Compound, Space group, Case, Theory, Remark, Result, expt.
Mg₃MoN₄, "Pmn2₁, no. 31", -0.75% biaxial strain in the (010) plane, hybrid DFT (HSE06), -, unit-cell parameter a 6.660 Å; lattice constant b 5.842 Å; c 5.185 Å; density 3.702 g cm⁻³; average nearest-neighbor distance 1.924 Å; shortest Mo–neighbor distance in the first coordination shell 1.827 Å, -
Li2TiF6, P42/mnm, +1.6% biaxial strain in the (100) plane, HSE12, -, theoretical minimum direct band gap 7.343 eV, -
Co₃Ga, "Cmcm, no. 63", on the lattice of Co3Si, DFT-PBEsol, -, average nearest-neighbor distance 2.335 Å; average distance from the Ga site to its 10 nearest neighbors 2.417 Å, -
SnAs, "C2/m, no. 12", -, r2SCAN+rVV10, -, average distance from the Sn site to its 4 nearest neighbors 2.702 Å, -
Al₃Ga₃S₆TeSe₂, "Cm, no. 8", "+3% biaxial strain in the (001) plane, other dimensions held", TASK, -, theoretical minimum direct band gap 1.684 eV, -
C₁₂F₈AuN₅O₃, "C2, no. 5", -, rVV10, -, mean radius of the first coordination shell around the fluorine site 1.327 Å, -
Cs2TlCl5, I4mm, -0.75% uniaxial strain along [110], hybrid DFT (HSE06), -, theoretical minimum direct band gap 3.689 eV; hole effective mass (harmonic mean over directions) 2.799 mₑ; energy difference ΔE with respect to the unstrained lattice 0.061 meV atom⁻¹; stress along the uniaxial loading direction (positive for tension) -0.059 GPa, -
SiH₃BrClF, "Pnma, no. 62", -, r2SCAN+rVV10, doubtful, electron band mass 3.44 mₑ, -
MgSn₄S₅, "I4/m, no. 87", -, DFT (r2SCAN), -, density 4.569 g cm⁻³; average nearest-neighbor distance 2.622 Å; unit-cell parameter a 9.141 Å; c 5.736 Å; average distance from the S site to its 6 nearest neighbors 2.894 Å, -
thortveitite (Sc2Si2O7), C2/m, -, vdW-DF-cx, doubtful: it includes the strain energy of another functional's geometry, enthalpy of formation -3.31 eV atom⁻¹, -
Ti₂Sb, "P6₃/mmc, no. 194", -, MACE-MPA-0 (machine-learned potential), -, stiffness matrix element C44 19.73 GPa; Poisson's ratio (Voigt–Reuss–Hill average) 0.354; longitudinal sound velocity v_l (polycrystalline) 5.229 km/s; transverse sound velocity v_t of the polycrystalline aggregate 2.486 km/s; Debye characteristic temperature from elastic data 317.6 K, -
ZnRhSi₂, "Pmmn, no. 59", -, hybrid DFT (HSE06), -, enthalpy of formation -0.39 eV atom⁻¹, -
Mn3Ge, P63/mmc, -, HISS, -, net spin moment 2.65 Bohr magnetons per atom, "Mn3Ge (D0_22, I4/mmm): saturation moment per atom = 0.23 μB (298 K, composition Mn3.4Ge)"
BiInF₆, "R-3, no. 148", -, PET-MAD-S 1.6 (machine-learned potential), -, stiffness matrix element C44 27.36 GPa; Poisson's ratio (Voigt–Reuss–Hill average) 0.175; longitudinal sound velocity v_l (polycrystalline) 2.510 km/s; transverse sound velocity v_t of the polycrystalline aggregate 1.576 km/s; Debye characteristic temperature from elastic data 203.7 K, -
Sr₂SBr₂, "R-3m, no. 166", -, r2SCAN+rVV10, -, stiffness matrix element C13 11.53 GPa; stiffness matrix element C33 24.66 GPa; stiffness matrix element C44 7.59 GPa; Poisson's ratio (Voigt–Reuss–Hill average) 0.271, -
Pt₂Zn₄InSi, "P-6m2, no. 187", -, WC, -, DOS within ~0.2 eV of E_F 0.193 states/eV per atom, -
YIrGe₂, "Cmcm, no. 63", at 3 GPa, DFT-PBEsol, -, DOS within ~0.2 eV of E_F 0.409 states/eV per atom, -
ZrIrCo4, F-43m, +1% uniaxial strain along [001], HISS, -, net spin moment 1.49 Bohr magnetons per atom, -
RhCo₃Ag₂, "Amm2, no. 38", -, DFT (r2SCAN), -, net spin moment 1.12 Bohr magnetons per atom, -
C₈H₆Se₂, "P2₁/c, no. 14", at 2 GPa, HSE06+D3, -, unit-cell parameter a 9.217 Å; lattice constant b 5.507 Å; c 7.534 Å; density 2.454 g cm⁻³; average nearest-neighbor distance 1.212 Å; shortest Se–neighbor distance in the first coordination shell 1.846 Å, -
Lu₃ZrAs₄, "Cmmm, no. 65", -, optB86b-vdW, -, theoretical bandgap 0.00 eV, -
WCo₅Pd₂, "Fmmm, no. 69", -, MACE-MPA-0 (machine-learned potential), without LO-TO splitting, highest phonon wavenumber at q = 0 (without LO–TO splitting) 233 cm^-1, -
Zn₂Ge₂AsP₂Sb, "P1, no. 1", -, PET-MAD-S 1.6 (machine-learned potential), -, enthalpy of formation -0.19 eV atom⁻¹, -
UCu₂Si₂, "I4/mmm, no. 139", -, hybrid DFT (HSE06), "doubtful: the average over energy may be far from the value at the Fermi level itself, and can even change the other way", DOS within ~0.4 eV of E_F 0.331 states/eV per atom, -